DFT results

At the r2SCAN+rVV10 level, vanadium replacing sulfur (4-fold site) in triclinic MgS2O7 (space group P-1, triclinic) (1 in 8) shows a substitution energy of -1.13 eV.
At the r2SCAN level, bismuth replacing tantalum (BiTa) (site 2 of 2) in tetragonal Ta3W4Mo (space group P4/mmm, tetragonal) (1 in 12) shows a substitution energy of 3.69 eV.
At the PET-OMat-S (machine-learned potential) level, copper replacing manganese (CuMn) (site 3 of 3) in tetragonal La2Mn3RhP4 (space group P-4m2, tetragonal) (1 in 9) shows a substitution energy of 0.66 eV.
At the PET-MAD-S 1.6 (machine-learned potential) level, zirconium replacing titanium (ZrTi) in tetragonal TiCoPtAl (space group I-4m2, tetragonal) (1 in 8) shows a substitution energy of 0.34 eV.
At the PBEsol level, arsenic replacing germanium (AsGe) (next to 2 Ge and 2 Sn) in tetragonal ordered Sn0.5Ge0.5 (space group P-4m2, tetragonal) (1 in 16) (remark: doubtful) shows a substitution energy of 0.12 eV.
According to PBEsol, selenium replacing bromine (SeBr) in tetragonal InSb2O4Br (space group P4/mmm, tetragonal) (1 in 4) has a substitution energy of 1.94 eV.
According to PBEsol, bismuth replacing yttrium (BiY) (12-fold site) in tetragonal YSi3 (space group I4/mmm, tetragonal) (1 in 8) (remark: doubtful) has a substitution energy of 4.27 eV.
At the MACE-MPA-0 (machine-learned potential) level, Cd substituting for Al (13-fold site) in Co3CuAl4 (space group P4/mmm) (1 in 16) shows a substitution energy of 1.64 eV.
According to BEEF-vdW, silver replacing cadmium (AgCd) (site 5 of 7) in rhombohedral Cd7Se6Te (space group R3m, rhombohedral) (1 in 21) (remark: doubtful: it includes the strain energy of another functional's geometry) has a substitution energy of 1.67 eV.
At the HSE06 level, beryllium replacing silicon (BeSi) in rutile-type SiO2 (1 in 16) (remark: doubtful: it includes the strain energy of another functional's geometry) shows a substitution energy of 7.25 eV.
At the r2SCAN level, ruthenium replacing titanium (RuTi) (6-fold site) in hexagonal TiO (space group P-62m, hexagonal) (1 in 18) shows a substitution energy of 5.13 eV.
According to r2SCAN+SOC, Te substituting for Sb in Ga4N2AsSb (space group P-4m2) (1 in 4) (remark: doubtful) has a substitution energy of -0.20 eV.
According to HSE06, nitrogen replacing oxygen (NO) in rhombohedral Sr2CuO2Cl (space group R-3m, rhombohedral) (1 in 8) (remark: doubtful: it includes the strain energy of another functional's geometry) has a substitution energy of 5.10 eV.
At the r2SCAN level, iodine replacing selenium (ISe) in monoclinic ordered Hg0.5Zn0.5S0.75Se0.25 (space group Cm, monoclinic) (1 in 4) shows a substitution energy of 1.15 eV.
At the vdW-DF2 level, palladium replacing copper (PdCu) in stannite Cu2HgSnSe4 (1 in 8) (remark: doubtful: it includes the strain energy of another functional's geometry) shows a substitution energy of 0.66 eV.
According to SevenNet-0 (machine-learned potential), Te substituting for P in HfP2S6 (space group Fdd2) (1 in 8) (remark: doubtful: it relaxed to a cell whose proportions differ from the given one's by over 8%) has a substitution energy of 1.66 eV.
At the HSE06 level, calcium replacing strontium (CaSr) in rhombohedral SrZrPI (space group R3m, rhombohedral) (1 in 7) (remark: doubtful: it includes the strain energy of another functional's geometry) shows a substitution energy of 0.01 eV.
According to LDA, arsenic replacing germanium (AsGe) (4-fold site) in orthorhombic Sr2Ir4InGe3 (space group C222, orthorhombic) (1 in 9) (remark: doubtful: it includes the strain energy of another functional's geometry) has a substitution energy of 0.17 eV.
At the PET-MAD-S 1.6 (machine-learned potential) level, tantalum replacing zirconium (TaZr) in triclinic Zr2WTiTe8 (space group P-1, triclinic) (1 in 6) (remark: doubtful: it includes the strain energy of another functional's geometry) shows a substitution energy of 1.62 eV.
At the MACE-MPA-0 (machine-learned potential) level, Sn substituting for P in Al8PAs6Sb (space group Pmm2) (1 in 4) shows a substitution energy of 1.90 eV.
According to r2SCAN+D3(BJ)-ATM+SOC, tin replacing copper (SnCu) in chalcopyrite CuAlSe2 (space group I-42d, tetragonal) (1 in 10) (remark: doubtful: it includes the strain energy of another functional's geometry) has a substitution energy of 2.97 eV.
At the r2SCAN+rVV10 level, magnesium replacing nickel (MgNi) in cubic Ni2SiO4 (space group Fd-3m, cubic) (1 in 8) (remark: doubtful: it includes the strain energy of another functional's geometry) shows a substitution energy of -3.84 eV.
At the PET-OMAD-S (machine-learned potential) level, Sn substituting for Al in PtNi3Al4 (space group I4/mmm) (1 in 16) shows a substitution energy of 1.56 eV.
According to HSE06, silver replacing magnesium (AgMg) in cubic Ca4MgAu (space group F-43m, cubic) (1 in 4) has a substitution energy of -0.17 eV.